| crystal | symmetry | system | functional | remark | result |
|---|---|---|---|---|---|
| adsorbate-free Ti(0001) | - | Si atom (in C3H7Si; bonded to 3 C, and to 4 Ti of the surface) of reacted SiMe3Cl (split into C3H7Si (on Ti), 2 × H (on Ti) and Cl (on Ti)), θ = 0.84 nm⁻² | r²SCAN+rVV10 | other products may be lower | shortest bond length Si-C 1.88 Å; longest bond length Si-C 1.94 Å; shortest bond length Si-Ti (to the surface) 2.60 Å; longest bond length Si-Ti (to the surface) 3.06 Å; height above the adsorbate-free surface's top heavy atom 1.9 Å |
| 4H-CSi | P6<sub>3</sub>mc | silicon–titanium defect pair (Si<sub>C</sub>–Ti<sub>Si</sub>), 4H polytype, charge 0, on the C site with 4 Si at 1.89 Å and the Si site with 4 C at 1.88 to 1.89 Å, atom: Ti with 4 C at 1.99 to 2.33 Å and 4 Si at 2.35 to 2.64 Å, part of the defect | HSE06 ΔSCF on r²SCAN geometries | such values missed their lab check, which had only other elements | core-level Ti 2p binding-energy shift (relative to Ti on Si's site at charge 0) -0.92 eV |
| molybdenite (MoS<sub>2</sub>) | P6<sub>3</sub>/mmc | yttrium replacing molybdenum (Y<sub>Mo</sub>) | DD-RSH-CAM | this method missed its lab check | lowest stable charge -2 e |
| AlN | - | calcium replacing aluminum (Ca<sub>Al</sub>), charge 0, spin 1/2, about Cs symmetry, nucleus: Al with 4 N at 1.86 to 1.94 Å, 1.94 Å from the atom with the most spin | hybrid DFT (HSE06) | - | quadrupole coupling eQVzz/h of ²⁷Al 9.21 MHz; field-gradient asymmetry η 0.23; net spin on the atom (in its Voronoi cell) -0.001 electrons; net s spin on the atom (in its PAW sphere) -0.002 electrons; net p spin on the atom (in its PAW sphere) -0.005 electrons; net d spin on the atom (in its PAW sphere) 0.003 electrons |
| Zn2 cluster on Al(111) | - | most favorable adsorption geometry found, cluster unreacted with the surface | RPBE | the same calculation in r2SCAN+rVV10 missed its lab check | binding energy per atom against isolated adatoms (positive if bound) 0.09 eV; energy to detach one atom as an isolated adatom 0.17 eV; energy per atom relative to the bulk metal 0.23 eV; binding energy per atom against free atoms (positive if bound) 0.51 eV |
| amorphous 1:2:1 indium-gallium-zinc oxide | - | O atom (bonded to 2 In and 1 Ga; 2.91 Å from the defect) at an O vacancy (charge 0; the missing O was bonded to 1 In and 2 Ga; nearest metals Ga at 1.4 Å, Ga at 1.5 Å, In at 3.3 Å, In at 3.4 Å and Ga at 3.5 Å) | HSE06 on r²SCAN geometries | such values missed their lab check; a learned potential made the glass; includes a lasting rearrangement of the glass | quadrupole coupling C_Q of ¹⁷O 6.18 MHz |
| second intermediate in the aqueous cleavage of the Si-O bond of Si(CF3)(OH)2-OSiH3 (a cluster model of a low-k film or a silane's monolayer) by water (helped by H3PO4) | - | 3 further explicit waters, etchant at 1 mol/L, associative path; at this point: adduct | ωB97M-V/SMD//B3LYP-D4 | - | Si-O Wiberg bond order (bond to the leaving group) 0.51; intrinsic atomic orbital charge on the central Si 1.73 e; intrinsic atomic orbital charge on the leaving O -0.99 e |
| monoclinic HfO<sub>2</sub> (P21/c) alloyed with Al and Mo at 6.25% and 3.12% of the metal sites, respectively | - | unstressed, disorder represented by a single Hf<sub>29</sub>Al<sub>2</sub>MoO<sub>64</sub> quasirandom cell | r²SCAN+rVV10 | not checked against measurements | mean optical permittivity 4.64 |
| wurtzite AlN(0001) film sandwiched between Ti-terminated TiN(111) electrodes under short-circuit conditions | - | 8 cation planes thick, rock-salt TiN strained to fit the film, abrupt single-domain model, with 1 N added for each outermost cation at its top interface, polarized toward the top interface | RPBE on r²SCAN+rVV10 geometries | not checked against measurements; includes any change in the interface's reconstruction | energy change from the stoichiometric interface (relative to N2 at 0 K, uncorrected) -2.07 eV per N added |
| amorphous In-Zn oxide (In:Zn = 1:2) | - | O atom (bonded to 2 In and 2 Zn; 3.92 Å from the defect) at an O vacancy (charge 0; the missing O was bonded to 5 Zn; nearest metals Zn at 1.7 Å, Zn at 1.8 Å, Zn at 2.0 Å, Zn at 2.1 Å and Zn at 2.5 Å) | HSE06 on r²SCAN geometries | such values missed their lab check; a learned potential made the glass; it may ionize in a larger cell; the sign means little, as η is near 1 | quadrupole coupling C_Q of ¹⁷O 0.78 MHz |
| zinc-blende AlP | - | lanthanum replacing aluminum (La<sub>Al</sub>), with 1 × 10²⁰ cm⁻³ of charge-neutral defects | r²SCAN + T-matrix and Boltzmann transport | this method missed its lab check | lattice thermal conductivity at 300 K (free paths limited by boundaries to 20 nm) 10.9 W/(m K); lattice thermal conductivity at 300 K (free paths limited by boundaries to 100 nm) 20.9 W/(m K); lattice thermal conductivity at 300 K (free paths limited by boundaries to 1000 nm) 29.8 W/(m K) |
| TiO* → Ti* + O* on the N,Ti-terminated (100) face of TiN | - | - | rev-vdW-DF2 | - | Ti-O distance in the transition state (breaking bond) 4.01 Å; magnitude of the transition state's imaginary frequency (rigid slab) 78 cm-1; net Bader charge on the adsorbate in the transition state -0.31 e; zero-point correction to the forward barrier -0.02 eV |
| amorphous oxide of In and Zn in the atomic ratio 5:1 | - | O atom (bonded to 3 In and 1 Zn; 3.36 Å from the defect) at an O vacancy (charge +2; the missing O was bonded to 3 In; nearest metals In at 1.9 Å, In at 2.0 Å, In at 2.2 Å, In at 3.7 Å and In at 3.9 Å) | DFT (r2SCAN) | not checked against measurements; a learned potential made the glass; without the cell's charged background, about 0.2 eV higher per unit of positive charge; with the core hole its sign may differ | initial-state O 1s binding-energy shift (relative to its element's mean in the defect-free film) 0.69 eV; initial-state O 1s binding-energy shift (relative to the same atom without the defect) 0.00 eV |
| Si–N scission of a water-solvated silicon nitride cluster (Si(OH)<sub>2</sub>F-NHSiH<sub>3</sub>) by H<sub>3</sub>PO<sub>4</sub> in combination with the H<sub>3</sub>O⁺ cation | - | associative mechanism, 3 additional explicit waters, preformed etchant complex at 1 mol/L | ωB97M-V/C-PCM//B3LYP-D4 | this method missed its lab check; the change with temperature is unreliable; ωB97M-V's Si-N barriers are far below those from measured etch rates | log10 of the Eyring rate per bond in s⁻¹ (80 °C, 1 mol/L of preassociated etchant) 6.8; log10 of the Eyring rate per bond in s⁻¹ (160 °C, 1 mol/L of preassociated etchant) 6.0 |
| GaN | - | zinc–vacancy defect pair (Zn<sub>Ga</sub>–Va<sub>N</sub>), N↑ − N↓ equivalent to 0 μB at q = +2 and 1 μB at q = +1 | HISS | one charge is never the lowest (negative U) | mass-weighted displacement ΔQ between the charge states (+2/+1) 3.88 amu^½ Å; largest displacement of an atom between the charge states (+2/+1) 0.25 Å |
| reaction Mo(cyclo[CCHCHCHCH])* → Mo* + cyclo[CCHCHCHCH]* on Si-terminated hexagonal MoSi2(10-11) | - | - | RPBE//rev-vdW-DF2 | DFT didn't follow the whole path | activation barrier from the adsorbed reactant 1.94 eV |